DFT results

HSE06 on r²SCAN+rVV10 geometries run on planar-constrained hexagonal h-Al0.75Sc0.25N with 8.33% of the cations replaced by Mg and 8.33% by Si, cell and ions relaxed to zero stress, single Al28Sc12Si4Mg4N48 SQS cell (remark: not checked against measurements) finished: VBM relative to wurtzite, aligned at the anions = 0.80 eV, conduction band minimum relative to that of the wurtzite phase, anion-aligned = -0.08 eV
HSE06 on r²SCAN+rVV10 geometries run on zinc-blende-type GaN alloyed with Fe at a cation fraction of 4.17%, cell and ions relaxed to zero stress, single Ga46Fe2N48 SQS cell (remark: not checked against measurements) finished: VBM relative to wurtzite, aligned at the anions = 0.01 eV, conduction band minimum relative to that of the wurtzite phase, anion-aligned = -0.18 eV
HSE06 on r²SCAN+rVV10 geometries run on Ce-doped layered hexagonal Zn0.67Mg0.33O with charge-compensating cation vacancies (Ce on 4.17%, vacancies on 4.17% of cation sites), layers held flat, cell and ions relaxed to zero stress, single Zn28Mg16Ce2O48 SQS cell (remark: not checked against measurements) finished: VBM relative to wurtzite, aligned at the anions = 0.20 eV, conduction band minimum relative to that of the wurtzite phase, anion-aligned = 0.08 eV
HSE06 on r²SCAN+rVV10 geometries run on layered hexagonal (held flat) ZnO with S on 4.17% of the anion sites, variable-cell relaxation to zero stress, Zn48O46S2 supercell (remark: not checked against measurements) finished: VBM relative to wurtzite, aligned at the anions = 0.17 eV, conduction band minimum relative to that of the wurtzite phase, anion-aligned = 0.03 eV
HSE06 on r²SCAN+rVV10 geometries run on Ga-doped layered hexagonal Zn0.67Mg0.33O with charge-compensating cation vacancies (Ga on 8.33%, vacancies on 4.17% of cation sites), layers held flat, cell and ions relaxed to zero stress, single Zn26Mg16Ga4O48 SQS cell (remark: not checked against measurements) finished: VBM relative to wurtzite, aligned at the anions = -0.43 eV, conduction band minimum relative to that of the wurtzite phase, anion-aligned = 0.09 eV
HSE06 on r²SCAN+rVV10 geometries run on BeO in the flat-layer P6_3/mmc-type hexagonal structure (planarity imposed), 41.7% of cation sites occupied by Zn, cell and ions relaxed to zero stress, single Be28Zn20O48 SQS cell (remark: not checked against measurements) finished: VBM relative to wurtzite, aligned at the anions = 0.07 eV, conduction band minimum relative to that of the wurtzite phase, anion-aligned = -0.19 eV
HSE06 on r²SCAN+rVV10 geometries run on rock-salt ZnO with 12.5% In substitution and 6.25% compensating cation vacancies (both per cation site), cell and ions relaxed to zero stress, single Zn39In6O48 SQS cell (remark: not checked against measurements) finished: VBM relative to wurtzite, aligned at the anions = -0.02 eV, conduction band minimum relative to that of the wurtzite phase, anion-aligned = 0.25 eV
HSE06 on r²SCAN+rVV10 geometries run on zb-ZnO:Ti with Ti on 4.17% of cation sites and compensating cation vacancies on 4.17%, cell and ions relaxed to zero stress, single Zn44Ti2O48 SQS cell (remark: not checked against measurements) finished: VBM relative to wurtzite, aligned at the anions = 0.08 eV, conduction band minimum relative to that of the wurtzite phase, anion-aligned = -0.13 eV